First-principles data

1. β-Si3N4(0001) with 6.0 NH2 and 6.0 NH per nm², reaction N-SiH2(NEt2)* + H → N-SiH(NEt2)* + H2 (hydrogen abstraction by a radical; following N-H* + SiH2(NEt2)2 → N-SiH2(NEt2)* + HNEt2; the grafted Si is bonded to one NH of the surface), 1.50 nm² cell: r2SCAN+rVV10 pre-reaction HOMO level of the slab relative to E_vac -4.36 eV, position of the initial slab's lowest empty electronic state relative to E_vac -0.60 eV, E_HOMO (slab, vs. vacuum, after reaction, any gas product removed) -3.78 eV, E_LUMO − E_vac of the slab after reaction, with any gaseous byproduct removed -1.72 eV
2. Si0.5Ge0.5(100)-(2×1), with one F on each dimer atom, etch step (*Ge)(*Si)SiF2 + HF(g) → (*Ge)SiF3 + *SiH (HF breaking the Si-Si back bond; once the site has reacted with 1 F2), at the Si that starts bonded to F at 1.59, F at 1.59, Si at 2.34 and Ge at 2.38 Å, whose 2.34 Å bond breaks, 1.22 nm² cell: r2SCAN+rVV10 (remark: its k-points omit Γ, so the gap may be too wide; one random arrangement of the alloy) E_HOMO (slab, before reaction, vs. vacuum) -7.05 eV, lowest unoccupied orbital energy of the initial slab on the absolute vacuum scale -5.57 eV
3. H-terminated Si(111) (one H per surface Si atom), etch step (*Si)Si(OH)3 + H2O(g) + NH3(g) → *SiH + NH3(g) + Si(OH)4(g) (H2O breaking the last Si-Si back bond, with NH3 as the proton's relay; once the site has reacted with 2 H2O), 1.15 nm² cell: r2SCAN+rVV10 (remark: its k-points omit Γ, so the gap may be too wide) E_HOMO (slab, before reaction, vs. vacuum) -4.87 eV, lowest unoccupied orbital energy of the initial slab on the absolute vacuum scale -3.36 eV
4. AlN(0001) with 3/4 ML NH₂ and 1/4 ML NH₃ on the top-layer Al atoms, 1.00 nm² cell: HSE06-D3(BJ)//r2SCAN+rVV10 (remark: one edge is a state of the slab's back; the polar slab has an unscreened field) slab highest occupied molecular orbital (HOMO) energy, E − E_vac -5.87 eV, conduction band minimum of the slab relative to vacuum -2.41 eV
5. initially clean w-ZnO(10-10) after exchanging 3.0 O per nm² for 2 Br each, 1.34 nm² cell: r2SCAN+rVV10 (remark: a rebuilt layer, which a real surface needn't reach) E_v of the slab relative to E_vac -6.54 eV, conduction band minimum of the slab relative to vacuum -5.15 eV
6. initially bare anatase TiO2(101), after replacing 7.8 O per nm² by 2 F each, 1.16 nm² cell: r2SCAN+rVV10 (remark: a rebuilt layer, which a real surface needn't reach) E_v of the slab relative to E_vac -9.54 eV, conduction band minimum of the slab relative to vacuum -6.79 eV
7. SiO₂ (amorphous, OH coverage 4.1 nm⁻²), reaction O-H* + SiH2(NEt2)2 → O-SiH(NEt2)2* + H2 (first ligand exchange), 1.45 nm² cell: r2SCAN+rVV10 (remark: one patch of a glass that a learned potential made) E_HOMO (slab, vs. vacuum, after reaction, any gas product removed) -5.39 eV, E_LUMO − E_vac of the slab after reaction, with any gaseous byproduct removed -1.50 eV, net change over the step in the simulation cell's out-of-plane dipole (positive outwards, initial surface to final surface, any gas-phase product removed) 0.33 e Å
8. bare bixbyite In₂O₃(111) slab, etch step F2(g) → F (on 1 In and 1 O) + F (on 2 In) (F2 breaking its F-F bond), 1.78 nm² cell: r2SCAN+rVV10 E_HOMO (slab, before reaction, vs. vacuum) -6.52 eV, lowest unoccupied orbital energy of the initial slab on the absolute vacuum scale -5.13 eV, change Δp in the outward component of the cell's electric dipole moment from the starting surface to the final state with products adsorbed -0.17 e Å
9. α-Al₂O₃ (0001), clean surface, 1.37 nm² cell: HSE06-D3(BJ)//r2SCAN+rVV10 E_v of the slab relative to E_vac -7.37 eV, conduction band minimum of the slab relative to vacuum -1.19 eV
10. clean Si(001)-2×1, with its top layer of Sb, reaction Sn (adatom) + Sb (top layer) → Sn (top layer) + Sb (adatom) (incorporation of an adatom), 2.36 nm² cell: r2SCAN+rVV10 (remark: includes a rearrangement of the surface; its k-points omit Γ, so the gap may be too wide) highest occupied level of the slab (with Sn as an adatom, relative to vacuum) -5.12 eV, lowest unoccupied level of the slab (with Sn as an adatom, relative to vacuum) -4.13 eV, highest occupied level of the slab (with Sn in the top layer, and the Sb atom that it displaced as an adatom nearby, relative to vacuum) -5.19 eV, lowest unoccupied level of the slab (with Sn in the top layer, and the Sb atom that it displaced as an adatom nearby, relative to vacuum) -4.32 eV
11. uncovered GaN (10-10) crystal face, etch step *NH + HBr(g) → Br (on 1 Ga) + *NH-H (HBr splitting its H-Br bond; once the site has reacted with 1 HBr), 0.99 nm² cell: r2SCAN+rVV10 E_HOMO (slab, before reaction, vs. vacuum) -6.33 eV, lowest unoccupied orbital energy of the initial slab on the absolute vacuum scale -4.34 eV, out-of-plane dipole change per cell at the transition state (relative to the surface before reaction, positive outwards) 0.08 e Å
12. initially bare monoclinic ZrO2(-111), after replacing 0.8 O per nm² by 2 Br each, 1.33 nm² cell: r2SCAN+rVV10 E_v of the slab relative to E_vac -6.93 eV, conduction band minimum of the slab relative to vacuum -3.20 eV
13. CuI(110), 1.52 nm² cell: HSE06-D3(BJ)//r2SCAN+rVV10 E_v of the slab relative to E_vac -5.78 eV, conduction band minimum of the slab relative to vacuum -2.23 eV
14. initially adsorbate-free monoclinic HfO₂(-111) after uptake of 0.8 HBr per nm², 1.31 nm² cell: r2SCAN+rVV10 E_v of the slab relative to E_vac -6.89 eV, conduction band minimum of the slab relative to vacuum -2.52 eV
15. clean Si(001)-2×1, with its top layer of Sb, reaction In (adatom) + Sb (top layer) → In (top layer) + Sb (adatom) (incorporation of an adatom), 2.36 nm² cell: r2SCAN+rVV10 (remark: its k-points omit Γ, so the gap may be too wide) highest occupied level of the slab (with In in the top layer, and the Sb atom that it displaced as an adatom nearby, relative to vacuum) -5.13 eV, lowest unoccupied level of the slab (with In in the top layer, and the Sb atom that it displaced as an adatom nearby, relative to vacuum) -4.39 eV
16. H-terminated Ge(111) (one H per top Ge atom) with 2.4 H per nm² replaced by I, 1.25 nm² cell: r2SCAN+rVV10 (remark: this method missed its lab check on level shifts) E_v of the slab relative to E_vac -5.15 eV, conduction band minimum of the slab relative to vacuum -4.35 eV
17. bare MgO(100), etch step *OH + *OH → *O + H2O(g) (H2O forming from OH and a neighbouring OH; once the site has reacted with 2 HCl), 1.41 nm² cell: r2SCAN+rVV10 (remark: the initial surface may have a lower form) E_HOMO (slab, before reaction, vs. vacuum) -6.76 eV, lowest unoccupied orbital energy of the initial slab on the absolute vacuum scale -2.85 eV
18. F-decorated MoS₂ single layer, 1.4 F adatoms per nm², 1.40 nm² cell: HSE06//r2SCAN+rVV10 E_v of the slab relative to E_vac -6.59 eV, conduction band minimum of the slab relative to vacuum -4.55 eV
19. Cu₂O(100) surface bearing 5.6 bridging OH groups per nm², representing the native oxide of copper, inhibitor layer of acetylacetone (enol) (bound by Hacac + OH* → C5H7O2* + H2O), 1.43 nm² cell, 0.7 molecules per nm²: r2SCAN+rVV10 slab highest occupied molecular orbital (HOMO) energy, E − E_vac -3.83 eV, conduction band minimum of the slab relative to vacuum -2.71 eV
20. model native oxide of Mo: a-MoO₃, 4.1 OH nm⁻², inhibitor layer of butanethiol (bound by BuSH + OH* → C4H9S* + H2O), 1.46 nm² cell, 0.7 molecules per nm²: r2SCAN+rVV10 (remark: one patch of a glass that a learned potential made; this layer may not form) slab highest occupied molecular orbital (HOMO) energy, E − E_vac -7.64 eV, conduction band minimum of the slab relative to vacuum -5.77 eV
21. H-covered 4H-SiC(0001), neutral O atom on C's site, 0.98 nm² cell: r2SCAN+rVV10 (remark: includes a rearrangement of the surface; its k-points omit Γ, so the gap may be too wide) highest occupied level of the slab (with O in the sixth atomic layer, relative to vacuum) -4.07 eV, lowest unoccupied level of the slab (with O in the sixth atomic layer, relative to vacuum) -3.15 eV
22. OH-covered wurtzite CoO(0001) (5.7 bridging OH/nm²) as a model for the native oxide on Co, inhibitor layer of aniline (bound by aniline + OH* → C6H6N* + H2O), 1.40 nm² cell, 0.7 molecules per nm²: r2SCAN+rVV10 slab highest occupied molecular orbital (HOMO) energy, E − E_vac -4.06 eV, conduction band minimum of the slab relative to vacuum -3.15 eV
23. β-ZrF₄(100) surface, 1.54 nm² cell: HSE06-D3(BJ)//r2SCAN+rVV10 E_v of the slab relative to E_vac -11.98 eV, conduction band minimum of the slab relative to vacuum -4.92 eV
24. clean GaP(001)-2×4 with mixed dimers, reaction As4(g) → As4* (adsorption of a growth species), 2.36 nm² cell: r2SCAN+rVV10 (remark: its k-points omit Γ, so the gap may be too wide) highest occupied level of the slab (before adsorption, relative to vacuum) -4.89 eV, lowest unoccupied level of the slab (before adsorption, relative to vacuum) -3.42 eV, highest occupied level of the slab (with the molecule adsorbed, relative to vacuum) -4.79 eV, lowest unoccupied level of the slab (with the molecule adsorbed, relative to vacuum) -3.50 eV